Simulation summary

| crystal | symmetry | case | functional | cell parameter a [angstrom] | doped-site bond distance d_avg, averaged over the 12 nearest neighbours [angstrom] | ΔV/V (per-atom volumes) [%] |
|---|---|---|---|---|---|---|
| Ba₂GaTaO₆ | Fm3̄m | Na_Ba, 1 in 8 | r2SCAN | 8.045 | 2.845 | -0.956 |